DFT (PBEsol) predicts that trigonal BaMg2F6 (P-3m1) has a formation enthalpy of -3.46 eV/atom.
r2SCAN meta-GGA gives GeSiO4 (P21) (remark: doubtful: it includes the strain energy of another functional's geometry) a formation enthalpy of -2.38 eV/atom.